Simulation summary

[r2SCAN] RbAgSnBi2 in I4/mmm: formation energy = -0.10 eV/atom
[r2SCAN] Zn2AuInO4 in P-6m2: formation energy = -1.41 eV/atom
[r2SCAN+rVV10] SrB2O3(OH)2 in P21/c: formation energy = -2.39 eV/atom
[r2SCAN] FePdPtCr2Te4 in P3m1: formation energy = -0.21 eV/atom
[r2SCAN] Mg5(BO3)3F in Pnma: formation energy = -2.98 eV/atom
[r2SCAN] CdSc2S4 in Cmcm: formation energy = -1.73 eV/atom
[r2SCAN] BaCu3SbO5 in P2/c, non-spin-polarized: formation energy = -1.42 eV/atom
[r2SCAN+rVV10] Cu7Ga4Sb8 in P3, no spin: formation energy = -0.01 eV/atom
[r2SCAN+rVV10] Ti2CO2 in Pmn2_1: formation energy = -2.37 eV/atom
[r2SCAN] Co4Mn4Al3SiP4N16 in P-4: formation energy = -0.73 eV/atom
[r2SCAN] SrTiNb2N5 in P2_1/m: formation energy = -1.39 eV/atom
[r2SCAN+U] CaFeRuO4 in P2_1/c: formation energy = -1.96 eV/atom
[r2SCAN] Sc2CrMoN5 in P21/c: formation energy = -1.23 eV/atom
[r2SCAN] Ba3NiPd5 in P-3m1: formation energy = -0.51 eV/atom
[r2SCAN] Co6Ga in R-3: formation energy = -0.02 eV/atom
[r2SCAN] ScRuN in P4_2/mmc: formation energy = -0.81 eV/atom